{"formula": "CaSn", "sg": "Cmcm, no. 63", "xc": "GGA-PBE", "electronic density of states near the Fermi level (within about 0.2 eV) [states/eV per atom]": 0.506, "Drude ħω_p (rms average over x, y and z) [eV]": 3.033, "direction-averaged ρλ [10⁻¹⁶ Ω m²]": 27.03}
{"formula": "CaMgTa2N4", "sg": "I-4m2, no. 119", "xc": "GGA-PBE", "electronic density of states near the Fermi level (within about 0.2 eV) [states/eV per atom]": 0.282}
{"formula": "ordered PtGe0.25Si0.75", "sg": "Pm, no. 6", "case": "ε_[010] = +0.8%, uniaxial", "xc": "GGA-PBE", "electronic density of states near the Fermi level (within about 0.2 eV) [states/eV per atom]": 0.245, "strain energy per atom [meV per atom]": 0.403, "σ (uniaxial, tension positive) [GPa]": 0.982}
{"formula": "IrNi3Si4", "sg": "Pm, no. 6", "xc": "GGA-PBE", "electronic density of states near the Fermi level (within about 0.2 eV) [states/eV per atom]": 0.274}
{"formula": "NiHgO4", "sg": "Amm2, no. 38", "xc": "rev-vdW-DF2", "electronic density of states near the Fermi level (within about 0.2 eV) [states/eV per atom]": 0.507, "spin polarization near EF [%]": -16.71, "largest local spin magnetic moment μ_spin [Bohr magnetons]": 0.168}
{"formula": "WReS2Te2", "case": "two-dimensional structure", "xc": "GGA-PBE", "electronic density of states near the Fermi level (within about 0.2 eV) [states/eV per atom]": 0.490}
{"formula": "Fe7Ni", "sg": "Im-3m, no. 229", "xc": "RPBE", "electronic density of states near the Fermi level (within about 0.2 eV) [states/eV per atom]": 0.856, "spin polarization near EF [%]": -33.31, "largest local spin magnetic moment μ_spin [Bohr magnetons]": 2.614}
{"formula": "Ti2TaVSi4", "sg": "Pmmm, no. 47", "case": "ε_[100] = +1.2%, uniaxial", "xc": "GGA-PBE", "electronic density of states near the Fermi level (within about 0.2 eV) [states/eV per atom]": 0.582}
{"formula": "TiCoGa5", "sg": "P4/mmm, no. 123", "case": "P = 6 GPa", "xc": "GGA-PBEsol", "electronic density of states near the Fermi level (within about 0.2 eV) [states/eV per atom]": 0.396}
{"formula": "ordered Hf0.2Zr0.8N", "sg": "R-3m, no. 166", "case": "ε_[0001] = +3%, uniaxial", "xc": "GGA-PBE", "electronic density of states near the Fermi level (within about 0.2 eV) [states/eV per atom]": 0.341, "σ (uniaxial, tension positive) [GPa]": 9.269}
{"formula": "Co2Ni2GeSi3", "sg": "Pm", "case": "+2.4% biaxial strain in the (001) plane", "xc": "WC", "electronic density of states near the Fermi level (within about 0.2 eV) [states/eV per atom]": 0.390, "strain energy per atom [meV per atom]": 12.76, "direction-averaged in-plane stress σip (positive for tension) [GPa]": 6.839}
{"formula": "Fe3Co3Pb2C2", "sg": "P-4m2, no. 115", "xc": "GGA-PBEsol", "electronic density of states near the Fermi level (within about 0.2 eV) [states/eV per atom]": 0.905, "spin polarization near EF [%]": 8.99, "largest local spin magnetic moment μ_spin [Bohr magnetons]": 0.893, "total-energy difference E − E(ordered Pmmm) [meV per atom]": -9.162}
{"formula": "alpha-Ti", "sg": "P63/mmc", "xc": "r²SCAN", "electronic density of states near the Fermi level (within about 0.2 eV) [states/eV per atom]": 0.896, "average vF [10⁵ m/s]": 3.173}
{"formula": "HfZrNbN3", "sg": "Imm2, no. 44", "case": "(001) in-plane biaxial strain of +1.6%", "xc": "GGA-PBE", "electronic density of states near the Fermi level (within about 0.2 eV) [states/eV per atom]": 0.350, "strain energy per atom [meV per atom]": 8.545, "direction-averaged in-plane stress σip (positive for tension) [GPa]": 7.643}
{"formula": "Nb4IrCu3", "sg": "P4/mmm, no. 123", "case": "cell parameters taken from Zr4IrCu3", "xc": "LDA", "electronic density of states near the Fermi level (within about 0.2 eV) [states/eV per atom]": 1.152}
{"formula": "FeBi2Se4", "case": "sheet, +6% biaxial strain in its plane", "xc": "MS2", "electronic density of states near the Fermi level (within about 0.2 eV) [states/eV per atom]": 0.512, "spin polarization near EF [%]": -70.75, "largest local spin magnetic moment μ_spin [Bohr magnetons]": 3.299}
{"formula": "ordered TaAs0.5P0.5", "sg": "Imm2, no. 44", "case": "(001) in-plane biaxial strain of -3%", "xc": "GGA-PBE", "electronic density of states near the Fermi level (within about 0.2 eV) [states/eV per atom]": 0.133, "strain energy per atom [meV per atom]": 34.41, "direction-averaged in-plane stress σip (positive for tension) [GPa]": -11.10}
{"formula": "LuIn3", "sg": "Pm-3m, no. 221", "case": "-3.6% (001) biaxial strain, out-of-plane dimension fixed", "xc": "LDA", "electronic density of states near the Fermi level (within about 0.2 eV) [states/eV per atom]": 0.423}
{"formula": "ordered Hf1.5Zr0.5N", "sg": "Amm2, no. 38", "case": "P = 10 GPa", "xc": "AM05", "electronic density of states near the Fermi level (within about 0.2 eV) [states/eV per atom]": 0.427}
{"formula": "TaMoSe2Te2", "sg": "P3m1", "xc": "r²SCAN", "electronic density of states near the Fermi level (within about 0.2 eV) [states/eV per atom]": 0.476}
{"formula": "TiCo", "sg": "Pm-3m, no. 221", "case": "(001) in-plane biaxial strain of -4.5%", "xc": "LDA", "remark": "doubtful", "electronic density of states near the Fermi level (within about 0.2 eV) [states/eV per atom]": 1.248, "average vF [10⁵ m/s]": 3.049, "strain energy per atom [meV per atom]": 18.07, "direction-averaged in-plane stress σip (positive for tension) [GPa]": -5.336}
{"formula": "TiSSe", "sg": "P3m1, no. 156", "xc": "PBE+D3(BJ)", "electronic density of states near the Fermi level (within about 0.2 eV) [states/eV per atom]": 0.251, "average vF [10⁵ m/s]": 3.682}
{"formula": "PdPtGeSi", "sg": "Pmn2_1, no. 31", "xc": "GGA-PBE", "electronic density of states near the Fermi level (within about 0.2 eV) [states/eV per atom]": 0.246}
{"formula": "vacancy-ordered double perovskite Rb2WCl6", "sg": "Fm-3m", "xc": "GGA-PBEsol", "electronic density of states near the Fermi level (within about 0.2 eV) [states/eV per atom]": 1.151, "isotropic shear modulus μ (Hill approximation) [GPa]": 7.56, "Hill-averaged Young's modulus [GPa]": 19.32, "elastic stiffness constant C11 [GPa]": 21.83, "elastic stiffness constant C12 [GPa]": 10.80, "elastic stiffness constant C44 [GPa]": 9.34}
{"formula": "Ti2ZrC3", "sg": "I4/mmm, no. 139", "xc": "GGA-PBEsol", "electronic density of states near the Fermi level (within about 0.2 eV) [states/eV per atom]": 0.142, "intraband plasma energy for polarisation parallel to the basal plane [eV]": 2.776, "direction-averaged ρλ [10⁻¹⁶ Ω m²]": 32.43, "in-plane ρλ product [10⁻¹⁶ Ω m²]": 33.43, "ρ0 × λ (∥ c) [10⁻¹⁶ Ω m²]": 30.59}
{"formula": "HfV3N4", "sg": "Cmmm", "case": "on the lattice of HfTi3N4", "xc": "GGA-PBEsol", "remark": "doubtful", "electronic density of states near the Fermi level (within about 0.2 eV) [states/eV per atom]": 0.754, "spin polarization near EF [%]": 39.47, "largest local spin magnetic moment μ_spin [Bohr magnetons]": 0.900}
{"formula": "perovskite-type YRh3B", "sg": "Pm-3m, no. 221", "case": "(110) in-plane biaxial strain of +1.5%", "xc": "GGA-PBE", "electronic density of states near the Fermi level (within about 0.2 eV) [states/eV per atom]": 0.750, "strain energy per atom [meV per atom]": 6.324, "direction-averaged in-plane stress σip (positive for tension) [GPa]": 4.397}
{"formula": "Hf2W2NbN5", "sg": "Cm, no. 8", "case": "cell parameters taken from Hf2Ti2NbN5", "xc": "GGA-PBEsol", "electronic density of states near the Fermi level (within about 0.2 eV) [states/eV per atom]": 0.297}
{"formula": "CoPd2Pt", "sg": "P2/m, no. 10", "case": "cell parameters taken from CoPd2Ni", "xc": "r²SCAN", "electronic density of states near the Fermi level (within about 0.2 eV) [states/eV per atom]": 0.764, "average vF [10⁵ m/s]": 4.056, "spin polarization near EF [%]": -43.05, "largest local spin magnetic moment μ_spin [Bohr magnetons]": 2.135}
{"formula": "As2OTe2", "sg": "P4/nmm, no. 129", "case": "P = 2 GPa", "xc": "SCAN", "remark": "doubtful", "electronic density of states near the Fermi level (within about 0.2 eV) [states/eV per atom]": 0.127}
{"formula": "RbLaCuO3", "sg": "Imm2, no. 44", "case": "P = 4 GPa", "xc": "PW91", "electronic density of states near the Fermi level (within about 0.2 eV) [states/eV per atom]": 0.162}
{"formula": "Sc3RuIr2P3", "sg": "Amm2, no. 38", "case": "+2% (010) biaxial strain, out-of-plane dimension fixed", "xc": "rVV10", "electronic density of states near the Fermi level (within about 0.2 eV) [states/eV per atom]": 0.525}